Computed values

TaCu, (101)-cut slab, about 10 Å thick ({221} on the underlying cubic axes)
functional: DFT-r2SCAN
E_vac − E_F: 4.56 eV

tetragonal ScHfTi2Sb2 (space group I4mm, No. 107), (100) surface, 7.9 Å film
functional: DFT-HSE06
E_vac − E_F: 3.91 eV

orthorhombic BaSrGe3 (space group Cmcm, No. 63), (001) surface, 10.5 Å film
functional: DFT-r2SCAN
E_vac − E_F: 2.89 eV

orthorhombic Ba3Ge4 (space group Immm, No. 71), (100) surface, 10.6 Å film
functional: DFT-r2SCAN
E_vac − E_F: 2.51 eV

orthorhombic YPdAs (space group Pnma, No. 62), (100) surface, 13.9 Å film
functional: DFT-r2SCAN
E_vac − E_F: 2.52 eV

cubic TiCo2Si (space group Fm-3m, No. 225), (110) surface, 4.0 Å film
functional: DFT-PBEsol
E_vac − E_F: 4.20 eV

hexagonal LaRhSn (space group P-62m, No. 189), (10-10) surface, 12.8 Å film
functional: DFT-PBEsol
E_vac − E_F: 2.79 eV

tetragonal La3ZnIn2 (space group P4/mmm, No. 123), (101) surface, 10.8 Å film
functional: DFT-r2SCAN
E_vac − E_F: 3.10 eV